Ga2TeS in R3m by PET-MAD-S 1.6 (machine-learned potential) (remark: doubtful: it relaxed to a cell whose proportions differ from the given one's by over 8%) -> bulk modulus K 33 GPa
MgCa3O4 in P-43m by HSE06 -> calculated band gap 4.42 eV